{"formula": "Sc2ZrNiCu2Ga3", "sg": "Ima2", "xc": "r2SCAN", "formation enthalpy [eV atom⁻¹]": -0.59}
{"formula": "Ti2Ta2Nb2C3", "sg": "C2/m", "case": "-1.5% [100] uniaxial strain", "xc": "SevenNet-0 (machine-learned potential)", "E_strain [meV atom⁻¹]": 1.469, "applied uniaxial stress (σ > 0 for tension) [GPa]": -2.209}
{"formula": "In4Al3NAs6", "sg": "R3m", "case": "biaxially strained by +3% in the (0001) plane", "xc": "PET-OMAD-S+D3(BJ) (machine-learned potential)", "E_strain [meV atom⁻¹]": 16.44, "average in-plane stress (tensile positive) [GPa]": 3.673}
{"formula": "Ti2S", "sg": "P6_3/mmc", "case": "at the lattice parameters of Ti2Se", "xc": "r2SCAN", "average nearest-neighbor distance [Å]": 2.538, "average nearest-neighbor distance at the 6-coordinate S site [Å]": 2.538}